Calculated properties

[r2SCAN] ZrIn3 [I4/mmm]: percent expansion of the a axis for 1% volume expansion = 0.31, per cent change in c-axis length for a unit-cell volume change of 1 per cent = 0.38